First-principles data

At the PET-OMat-S (machine-learned potential) level, InSc3Y3N7 [R3m] shows an elastic stiffness c44 of 98.53 GPa, a ν (Hill average) of 0.229, a polycrystalline longitudinal sound velocity of 7.506 km s⁻¹, a transverse wave speed cT in a polycrystalline solid of 4.448 km s⁻¹ and a Debye temperature from elastic constants of 622.3 K. According to hybrid DFT (HSE06), a two-dimensional structure of B2PN has a calculated direct band gap of 2.875 eV. According to DFT-PBE, Pt3Pd2Ni2 [R3m] (on the lattice of Co3Pd2Ni2) has a net magnetization of 0.33 Bohr magnetons per atom. According to PET-OMat-S (machine-learned potential), Ni2FeMn [Cmmm] has a volume of 11.6 Å³/atom. According to DFT-PBE, Hf3NbN4 [R-3m] has a formation energy per atom of -1.55 eV atom⁻¹. At the optB88-vdW level, ordered MnGeSeTe0.5S0.5 [Pm] (remark: not the ground state) shows a maximum spin magnetic moment on a single atom of 4.539 μ_B. According to PET-MAD-S 1.6 (machine-learned potential), TaScP2 [P3m1] has a volume of 17.4 Å³/atom. According to rigid-ion Morse (force field), Ti3SrBa2O9 [Cmmm] ((001) in-plane biaxial strain of +0.5%) has an E(ε) − E(0) of 0.423 meV atom⁻¹ and a ⟨σ∥⟩ (tension positive) of 1.084 GPa. According to DFT-PBE, TiSnPb2O6 [P4mm] has a calculated density of 8.124 g/cm³, a ⟨dNN⟩ of 2.065 Å, a cell parameter a of 5.668 Å, a unit-cell edge length c of 4.306 Å and an avg. NN distance at the Sn site (5 neighbors) of 2.072 Å. According to BLYP, GeSi2O6 [C222] (using the SnSi2O6 cell parameters) has a calculated bandgap energy of 3.13 eV. According to DFT-PBEsol, titanium orthosilicate (TiSiO4) [F-43m] ((001) in-plane biaxial strain of +1.5%) has an E(ε) − E(0) of 2.385 meV atom⁻¹ and a ⟨σ∥⟩ (tension positive) of 1.264 GPa. According to DFT (r2SCAN), BeInP [P4/nmm] (remark: doubtful: it includes the strain energy of another functional's geometry) has a formation energy per atom of -0.14 eV atom⁻¹.